BaCeNiS3 (space group Cmcm) by r2SCAN -> density of states effective mass for electrons 15 mₑ, effective density of states in the conduction band at 300 K 1.5e+21 cm⁻³, CB1–CB2 separation within the CBM spin channel 0.00 eV, separation between the spin-up and spin-down conduction band minima 0.49 eV, hole effective mass m_h* 2.7 mₑ, hole DOS mass m_dh 1.6 mₑ
ordered ScHf0.75Zr0.25 (space group C2/m) by r2SCAN -> V/N 23 Å3/atom
TaPd3Pt4 (space group I4/mmm) by r2SCAN -> absorption cross section per particle volume (C_abs/V) for a small sphere immersed in water, 400 to 700 nm 12 μm²/μm³, absorption cross section per particle volume (C_abs/V) for a small sphere immersed in water, 700 to 1350 nm 2.7 μm²/μm³
C12H10ClIN2 (space group P-1) by r2SCAN+rVV10 -> average Bader volume per C atom 10.5 Å3, average Bader volume per H atom 6.1 Å3, average Bader volume per N atom 12.4 Å3, average Bader volume per I atom 56.8 Å3, average Bader volume per Cl atom 28.3 Å3
Cs2Rb2ZnBi2 (space group R-3m) by r2SCAN shifted to the HSE06 gap + spin-orbit coupling -> long-wavelength refractive index 2.51, high-frequency relative permittivity 6.32, n at 589 nm 2.89, long-wavelength birefringence 0.616, refractive-index anisotropy at 589 nm 0.870, optical absorption edge at 1 μm⁻¹ (direct transitions only) 1.39 eV
Pr(SO4)Cl (space group P21/c) by HSE06 (remark: 4f levels left out) -> calculated band gap 6.3 eV
BiMn3(BO3)4 (space group C2) by r2SCAN+U -> spontaneous magnetization 0.23 T
ordered Zr1.5Ti0.5Cu (space group P4mm) by r2SCAN -> 4d orbital population per Zr atom (occupied states) 3.2, E_F-referenced center of mass of the occupied Zr 4d partial DOS -1.70 eV, 3d orbital population per Ti atom (occupied states) 2.9, E_F-referenced center of mass of the occupied Ti 3d partial DOS -1.50 eV, 3d orbital population per Cu atom (occupied states) 9.7, E_F-referenced center of mass of the occupied Cu 3d partial DOS -3.53 eV
CsMgGaBr4 (space group P2_1/m) by r2SCAN+rVV10 shifted to the HSE06 gap -> refractive index at 589 nm for light polarized along b 1.90, n at 589 nm along the indicatrix axis 39° from the crystallographic c axis 1.94, refractive index for 589 nm light polarised at an angle of 14° to the a-axis 1.99
SrLaMg2 (space group P4/mmm) by r2SCAN -> real part of the relative permittivity at 633 nm -5.9, imaginary part of the dielectric function at 633 nm 14
YNb2Co2 (space group I4/mmm) by r2SCAN -> formation energy 0.0 eV/atom
K2SrIn7 (space group Cmcm) by r2SCAN -> unscreened plasma frequency 2.58 eV, Fermi velocity v_F (rms) 5.53 ×10⁵ m/s, λ × ρ_0 42.9 ×10⁻¹⁶ Ω m², lowest free-carrier plasma energy 2.36 eV, maximum plasma frequency 2.90 eV, best-axis ρλ 34.1 ×10⁻¹⁶ Ω m²
Ca2Pd4GaAl3 (space group P-4m2) by r2SCAN -> average Bader volume per Ca atom 14.0 Å3, average Bader volume per Pd atom 28.6 Å3, average Bader volume per Ga atom 17.3 Å3, average Bader volume per Al atom 9.7 Å3
Ca3Ag2Si4O14 (space group C2/c) by r2SCAN -> ΔE(VB1–VB2) 0.00 eV
Sr2La3Co4FeO15 (space group R3m) by r2SCAN+U -> Sr 4d projected DOS at the Fermi level (states/eV per Sr atom) 0.001, La 5d projected DOS at the Fermi level (states/eV per La atom) 0.002, La 4f projected DOS at the Fermi level (states/eV per La atom) 0.001, Co 3d projected DOS at the Fermi level (states/eV per Co atom) 0.12, Fe 3d projected DOS at the Fermi level (states/eV per Fe atom) 0.11, O 2p projected DOS at the Fermi level (states/eV per O atom) 0.084
C2H10Br2N4OS2 (space group P2/c) by HSE06 -> calculated lowest direct bandgap 4.50 eV, calculated energy gap including spin-orbit interaction 4.39 eV